Crystal, Symmetry, System, Functional, Remark, Result
3C-silicon carbide, -, mobile electrons, r2SCAN with spin–orbit coupling, -, thermopower at 300 K for a doping level of 1e+18 cm⁻³ -442 uV/K; thermopower at 300 K for a doping level of 1e+19 cm⁻³ -248 uV/K; thermopower at 300 K for a doping level of 1e+20 cm⁻³ -89 uV/K; thermopower at 300 K for a doping level of 1e+21 cm⁻³ -21 uV/K
Rb5(HF2)F4·2H2O, "Pccn, orthorhombic", -, r²SCAN, -, average phonon frequency of the Rb atoms 82 1/cm; average phonon frequency of the O atoms 348 1/cm; average phonon frequency of the H atoms 1620 1/cm; average phonon frequency of the F atoms 196 1/cm
LaV(PO4)2, "C2, monoclinic", T/K = 600, r2SCAN+U, -, 50% quantile of the κL-weighted phonon frequency distribution for a 100 nm grain size 100 1/cm; 90% quantile of the κL-weighted phonon frequency distribution for a 100 nm grain size 529 1/cm
huntite-type dysprosium aluminum borate, -, p-type conduction, r2SCAN with spin–orbit coupling, "The holes are so heavy that they may hop rather than move in bands, which the calculation assumes", thermopower at 900 K for a doping level of 1e+18 cm⁻³ 959 uV/K; thermopower at 900 K for a doping level of 1e+19 cm⁻³ 761 uV/K; thermopower at 900 K for a doping level of 1e+20 cm⁻³ 563 uV/K; thermopower at 900 K for a doping level of 1e+21 cm⁻³ 367 uV/K
CoAlCr4S8, "F-43m, cubic", -, r²SCAN, -, one-dimensional r.m.s. amplitude of vibration of cobalt atoms at 298 K 0.087 Å; one-dimensional r.m.s. amplitude of vibration of aluminum atoms at 298 K 0.079 Å; one-dimensional r.m.s. amplitude of vibration of chromium atoms at 298 K 0.075 Å; one-dimensional r.m.s. amplitude of vibration of sulfur atoms at 298 K 0.078 Å
BaUO2(PO4)F, "P2_1/c, monoclinic", T/K = 300, r²SCAN, -, median phonon mean free path for heat conduction 6.1 nm; κ-weighted median phonon speed 1.7 km/s; median τ of heat-carrying phonons 3.4 ps
KBOC (K3B6O10Cl), "R3m, rhombohedral", -, r²SCAN, signs depend on the cell's orientation, piezoelectric charge coefficient d15 -2.5 pC/N; piezoelectric charge coefficient d22 -0.6 pC/N; piezoelectric charge coefficient d31 -2.6 pC/N; piezoelectric charge coefficient d33 8.5 pC/N
benitoite-type BaSi4O9, -, -, r²SCAN, -, ∂Pa/∂T at constant strain at 300 K 1.5 MPa/K; thermal pressure coefficient along the b axis at 300 K 1.5 MPa/K; thermal pressure coefficient along the c axis at 300 K 0.53 MPa/K